First-principles data

With r²SCAN+rVV10, we obtain for a MoS₂ nanosheet one layer thick, carrying 1.4 H adatoms per square nanometre (surface unit cell of 1.40 nm²) a mean net atomic charge (Bader) before modification, surface S that gains 1 added H neighbours of -0.66 e, a mean Bader charge of surface S bonded to 1 added H, after modification of -0.47 e, an average initial length of the S–Mo back bonds left unbroken by the modification, for surface S atoms that bond to 1 added H of 2.403 Å and a mean d(S–Mo) of intact back bonds, post-modification, surface S with 1 added H of 2.471 Å.

With HSE06 on r²SCAN+rVV10 geometries, we obtain for the polar Pca2₁ phase of ZrO₂ with 6.25 cat.% Y and 6.25 cat.% Nb (stress-free, one SQS (Zr₂₈Y₂Nb₂O₆₄), homogeneous switching, polar layers become spacers and spacers become polar) a calculated energy gap (at the transition state) of 4.75 eV.

With PBE0-D3(BJ)//ωB97X-D3(BJ), we obtain for the gas-phase dissociative electron attachment e⁻ + LaCl2(NEtMe) → LaCl2 + NEtMe⁻ (remark: not checked against measurements) a thermochemical threshold at 0 K of 3.16 eV.

Calculations on Va_Sn in rutile O₂Sn (space group No. 136) (charge -2, spin 1, about Ci symmetry, nucleus: Sn with 6 O at 1.93 to 2.12 Å, 2.1 Å from the atom with the most spin, mean of 2 alike) with HSE06 (remark: this charge is never the stable one; the isotropic part lacks core polarization) yield an isotropic ¹¹⁹Sn hyperfine coupling constant A_iso of 79.9 MHz and an anisotropic ¹¹⁹Sn hyperfine coupling constant b (A∥ = a + 2b) of 3.15 MHz.

Calculations on cyclo[CH₂CH₂CH₂CH₂CH₂CH]* → cyclo[CH₂CH₂CH₂CH₂CHCH]* + H* on the Al-terminated (110) surface of Al₃Ti with harmonic transition-state theory on r²SCAN+rVV10//rev-vdW-DF2 (remark: the same calculation in rev-vdW-DF2 missed its lab check on barriers) yield a log10(k_1/s⁻¹), forward step, T = 200 °C of 1.4, a log10(k_1/s⁻¹), forward step, T = 300 °C of 3.5, a log10(k_1/s⁻¹), forward step, T = 400 °C of 5.0 and a log₁₀(k_−1/s⁻¹), reverse step, per site with θ = 1 for each reacting adsorbate, T = 300 °C of 4.9.

With rev-vdW-DF2 on r²SCAN+rVV10 geometries, we obtain for one Kr atom in non-crystalline Si₂N₂O (diffusion bottleneck of a single cell, ring with 6 Si, 5 N and 1 O, center 1.72 Å from the nearest atom of the guest-free host, shortest contact d(Kr–Si) = 2.35 Å) (remark: not checked against measurements; a learned potential made the glass; bonds of the glass change) an activation energy for permeation, from the gas phase to the top of the easiest path through the glass of 6.45 eV and a diffusion energy barrier ΔE_diff (top of the easiest pathway through the glass, with the lowest-energy site as zero) of 5.99 eV.

With RPBE//rev-vdW-DF2, we obtain for the reaction CHNH* → HCN* + H* on Si-terminated C54-TiSi2(111) an E_a from the adsorbed reactant of 1.21 eV.

Calculations on CHCHCHCHCH* → CHCHCCHCH* + H* on Ni(111) with r²SCAN+rVV10//rev-vdW-DF2 (remark: not checked against measurements) yield a ΔE of reaction with adsorbates at infinite separation of -0.29 eV.

With ωB97M-V//r²SCAN+rVV10, we obtain for the reaction SnH4(g) + H* → SnH3* + H2(g) (exchange with a surface group; the two bonds swap partners) at a surface Ge atom on H-covered Ge(110) (surface cell area 1.36 nm²) (remark: not checked against measurements; other bonds change too; the product isn't quite the equation's) an E_b,rev referenced to the adsorbed products of 1.79 eV.

With r²SCAN+rVV10, we obtain for a Pca2_1 HfO₂ (101) slab in vacuum (8 cation layers) (polarization along c, NH substituted for O on both surfaces, 3 per surface per 36 Å² cell) (remark: not checked against measurements; includes the effect of the field from its faces' net charge; it may have no barrier to the lower form; only metastable) an excess energy normalised to surface area, averaged over both sides, taking the crystal and free NH₃ and H₂O at 0 K as zero of 3.592 J m-2, an E_form referenced to monoclinic P21/c bulk and free molecular NH₃ and H₂O at 0 K of 1064.8 meV per cation, a formation energy per NH replacing one O of the pristine slab, using NH₃ and producing H₂O (negative if favorable) of 0.926 eV and an energy relative to the most stable structure found for this film of 18 meV per cation.

With transition-state theory on optB88-vdW//r²SCAN+rVV10, we obtain for MoO2Cl2 adsorbed on a full inhibitor layer of ethanol (bound by EtOH + OH* → C2H5O* + H2O; 4.1 per nm²), less one molecule per cell, on non-crystalline TiO₂ with 4.1 surface OH groups per square nanometer (in-plane cell area 1.46 nm², pressure of the gas 10 Pa) (remark: not checked against measurements; one patch of a glass that a learned potential made; with estimated vibrations) a log10 θ_eq of the intact molecule at 400 °C, neglecting reactions of -3.4.

Calculations on interstitial hydrogen in amorphous indium gallium oxide (In:Ga = 1:1) with HISS (remark: a learned potential made the glass; not checked against measurements; some of its traps are shallow in r2SCAN, and may ionise in a larger cell) yield a transition energy E(+1/-1), standard deviation over sites of 0.18 eV and a σ[ε(+1/-1)] over sites, any downhill hops included for each charge state of 0.18 eV.

With scalar-relativistic ωB97M-V, we obtain for the isolated neutral Se–Os diatomic system (ΔE = E_pair − ΣE_atom, lowest electronic state identified) (remark: not checked against measurements; lacks spin-orbit coupling, which matters here) an E_int at R = 1.1 Å of 127.2 eV, an E_int at R = 1.2 Å of 78.71 eV, an E_int at R = 1.3 Å of 48.07 eV, an E_int at R = 1.4 Å of 28.61 eV, an E_int at R = 1.5 Å of 16.19 eV and an E_int at R = 1.6 Å of 8.325 eV.

Calculations on the first intermediate in the aqueous cleavage of the Si-O bond of Si(OH)2-O in the ring Si(OH)2O(Si(OH)2O)2 (a cluster model of strained SiO2) by HF with H3O⁺ (3 further explicit waters, etchant at 1 mol/L, its parts already together, associative path; at this point: adduct) with B3LYP-D4/C-PCM yield a Si(central)–O(leaving) bond length of 1.677 Å, a Si–F distance to the incoming group of 1.710 Å and a ∠(new ligand–central atom–leaving group) of 91 °.

With r²SCAN+rVV10, we obtain for the reaction AlH3(NMe3) → AlH3* + NMe3 (AlH3(NMe3) = trihydrido(trimethylamine)aluminium) on amorphous Si₃N₄ with 4.3×10¹⁴ cm⁻² NH₂ and 4.3×10¹⁴ cm⁻² NH (1.16 nm² surface unit cell) (remark: this method missed its lab check on barriers; its edge-sharing tetrahedra may be unusually reactive; one patch of a glass that a learned potential made; the saddle may be that of another motion; the slab has a lower form) a barrier height measured from the adsorbed state of 0.44 eV and an E_TS − E(separated reactants) of -0.66 eV.

With rev-vdW-DF2, we obtain for adsorbed Mo(NH₂)(CO) on β-phase Mo₂N(001) with a mixed Mo–N termination a r(C–O) within the adsorbate of 1.25 Å, a r(Mo–N) within the adsorbate of 2.18 Å and a r(N–H) within the adsorbate of 1.02 Å.

Calculations on an O atom (bonded to 2 In, 1 Ga and 1 Zn; to 2 In and 1 Ga without the defect; 3.44 Å from the defect) at an O vacancy (charge 0; the missing O was bonded to 3 In and 1 Ga; nearest metals In at 1.5 Å, In at 2.1 Å, Ga at 2.5 Å, In at 2.8 Å and Ga at 3.5 Å) in amorphous InGaZnO4 with r²SCAN (remark: not checked against measurements; a learned potential made the glass; with the core hole its sign may differ) yield an O 1s binding energy shift without final-state effects, relative to the O average in the defect-free film of -0.12 eV and a change in the atom's initial-state O 1s binding energy on introducing the defect of 0.23 eV.

Calculations on the reaction MoO2Cl2 → MoOCl2* + O* at a full inhibitor layer of thiophene (bound by thiophene → C4H4S*; 2.6 per nm²) on bare Mo(110) (1.54 nm² cell, gas at 10 Pa) with transition-state theory on r²SCAN+rVV10 (remark: not checked against measurements; with estimated vibrations) yield an activation energy of the reaction from the adsorbed state, from the local Arrhenius slope at 400 °C of 0.85 eV, a log10 of the prefactor of the reaction from the adsorbed state in s⁻¹ at 400 °C of 13.2, a log10 of the rate constant from the adsorbed state in s⁻¹ at 400 °C of 6.9, a log10 of the rate constant of the reverse reaction in s⁻¹ at 400 °C of 12.5 and a log10 of the one-way (forward) rate per site in s⁻¹ at 400 °C, with no reverse reaction of 4.2.

With ωB97M-V//r²SCAN+rVV10, we obtain for tricarbonyl(trimethylenemethane)ruthenium adsorbed on a full inhibitor layer of 1,3-dimethylimidazol-2-ylidene (bound by IMe + H* → C5H9N2*; 0.7 per nm²) on methyl-terminated amorphous SiO₂ with residual OH (2.8 Si-CH₃ and 1.4 OH per nm²), a model of SiOCH (1.45 nm² surface unit cell) (remark: not checked against measurements; one patch of a glass that a learned potential made; the slab may have a lower form) an E_ads of the molecule (negative = bound) of -0.59 eV.

Calculations on the reaction CFO* → CF* + O* on Ru(0001) with RPBE//rev-vdW-DF2 yield an E_a from the adsorbed reactant of 1.30 eV.

Calculations on an O vacancy (charge +1; the missing O was bonded to 2 Ga and 1 Zn; nearest metals Ga at 1.8 Å, Zn at 2.0 Å, In at 2.5 Å, Ga at 3.0 Å and Zn at 3.2 Å) in amorphous oxide with a metal composition of In:Ga:Zn = 2:3:1 with HSE06 (remark: not checked against measurements; a learned potential made the glass; it may ionize in a larger cell) yield a ΔE vs. the mean of the q+1 and q−1 charge states (state q never stable if ΔE > 0) of 0.57 eV.

Calculations on AlMe3 adsorbed on bare CoSi2(111), ending in a Si-Co-Si trilayer (not dissociated, surface concentration 0.91E14 cm-2) with rev-vdW-DF2 (remark: not checked against measurements; at best metastable, as a reacted form is lower in r2SCAN+rVV10) yield an adsorption energy with respect to half a free trimethylaluminium dimer of -0.20 eV.

With LAK on r²SCAN geometries, we obtain for a Ga atom (bonded to 5 O at 1.84 to 2.14 Å) in amorphous oxide of Ga and Zn in the atomic ratio 5:1 (quenched structure 1, no defects) (remark: such values missed their lab check; a learned potential made the glass; the sign means little, as η is near 1) a ⁷¹Ga quadrupole coupling constant (C_Q) of 15.3 MHz.

With a mean-field microkinetic model on RPBE//rev-vdW-DF2 (worse than guessing on published processes), we obtain for IrAl thermal ALD with alternating IrH(PF₃)₄ and Al(CH₃)₃ pulses, IrH(PF₃)₄ first, on IrAl(110) with mixed Al–Ir termination (doses: 10 Pa for 2 s then 100 Pa for 10 s, with 5 s purges) (remark: this model missed its lab check; growth from the precursor alone may be false; saturation is unsure, as dense layers rebuild the surface; no growth of IrAl, with solid C favoured; that may be false, as this functional puts deposition too far uphill; not yet steady) a net growth per cycle (GPC) of Al at 400 °C of 0.00 atoms/nm² and a net growth per cycle (GPC) of Ir at 400 °C of 0.00 atoms/nm².